Calculated properties

| Crystal | Space group | Case | Theory | Remark | Result |
|---|---|---|---|---|---|
| reaction cyclo[C(CH3)CH2CH2CHCH]* → MeCpH* + H* on Rh(111) | - | MeCpH: 1-methylcyclopentadiene | optB88-vdW//rev-vdW-DF2 | not checked against measurements | reaction energy E_rxn, non-interacting separate adsorbates -0.36 eV |
| gas-phase ion-pair formation e⁻ + IrCp(CO)(NMe3) → IrCp(CO)⁻ + NMe3⁺ + e⁻ | - | - | B2GP-PLYP-D3(BJ)//ωB97X-D3(BJ) | not checked against measurements | thermochemical reaction threshold ΔE(0 K) 7.90 eV |
| nickel monosilicide | No. 62 | self-supporting film (orientation (100), thickness 0.77 nm), 12 atomic layers, both faces Si-terminated and cut 0.87 Å above the next Ni layer, with 5.4 N atoms/nm² adsorbed in an ordered layer on the top face, 300 K, current along [010] | r²SCAN | not checked against measurements; partly reconstructed from the ideal cut | ballistic conductance per unit width at E − EF = -0.2 eV 5.45 G₀/nm; ballistic conductance per unit width at E − EF = -0.1 eV 5.24 G₀/nm; ballistic conductance per unit width at E − EF = +0.1 eV 7.38 G₀/nm; ballistic conductance per unit width at E − EF = +0.2 eV 7.16 G₀/nm |
| gaseous butanethiol (BuSH) | - | C atom (bonded to 2 H and 2 C; the higher in binding energy of 2 such), isolated molecule | r²SCAN ΔSCF on r²SCAN+rVV10 geometries | - | vacuum-referenced C 1s core-level binding energy calibrated against one experimental peak 290.70 eV; C 1s core-level shift with respect to C bound to 4 H atoms in gaseous CH₄ -0.15 eV; initial-state C 1s chemical shift referenced to C bonded to 4 H atoms in the free CH₄ molecule 0.67 eV; C 1s core-level shift minus its initial-state part, relative to C bonded to 4 H in gas-phase CH₄ -0.82 eV |
| an isolated pair of neutral Pd and Ba atoms | - | lowest electronic state found, head-on collision, by centre-of-mass energy | scalar-relativistic r²SCAN | not checked against measurements | minimum internuclear distance at a collision energy of 1 eV 1.865 Å; minimum internuclear distance at a collision energy of 3 eV 1.796 Å; minimum internuclear distance at a collision energy of 10 eV 1.651 Å; minimum internuclear distance at a collision energy of 30 eV 1.457 Å; minimum internuclear distance at a collision energy of 100 eV 1.208 Å; minimum internuclear distance at a collision energy of 300 eV 0.979 Å |
| the gas-phase dissociation CuCl(vtms) → Cu(vtms) + Cl | - | vtms: vinyltrimethylsilane | r²SCAN-D4//ωB97X-D3(BJ) | not checked against measurements | bond dissociation energy at 0 K 5.29 eV |
| the transition state of the gas-phase ligand exchange SiF4 + AlH3 → SiHF3 + AlH2F | - | singlet path | ωB97X-D3(BJ) | - | unsigned imaginary frequency νi 108 cm-1; r(Si–Al) for the extra bond linking the two reactants 2.72 Å; Mayer bond order (MBO) of the additional Si–Al bond linking the reactants 0.20; sum of Hirshfeld charges on the atoms of the first reactant -0.13 e |
| the reaction Al(Me-amd)* → Al* + Me-amd* on Ru(10-11) | - | Me-amd: N,N'-dimethylacetamidinate | rev-vdW-DF2 | this method missed its lab check | activation barrier relative to the adsorbed reactant 0.79 eV |